Calculated properties

Q: What does PBEsol give for PtNiSi2 (P4mm, No. 99)?
A: The E_f is -0.56 eV/atom.

Task: estimate the PBE result for Ni3Pt5GeSi3 (Pm).
Answer: E_f -0.50 eV/atom